KAlP2 (P2_12_12_1, #19); DFT-HSE06; calculated smallest direct gap 2.49 eV; volumetric mass density 2.10 g/cm3; E_hull (compound itself excluded from the hull) 24 meV atom⁻¹
TlPaO3 (Pm-3m, #221); r²SCAN+rVV10; volumetric mass density 9.66 g/cm3; cohesive energy per atom 6.53 eV per atom
KSr4Ti2Ta6Ru16Sn8 (I4mm, #107); r²SCAN+rVV10; net magnetic moment μ 0.00 μB/atom
Ba2AgScO4 (P4/mmm, #123), (110) slab; DFT-r2SCAN; surface formation energy 0.84 J/m²
Ga8SbAs7 (C2, #5); DFT-HSE06; calculated E_gap 1.18 eV
La5LuYSc3Al5SiO23N (C2); DFT-HSE06; enthalpy of formation -3.40 eV per atom
RaSmCdPSe2 (Cmcm, #63); DFT-r2SCAN; average volume per atom 29.0 Å³ per atom
PdIn (Pm-3m); DFT-r2SCAN; K0 134 GPa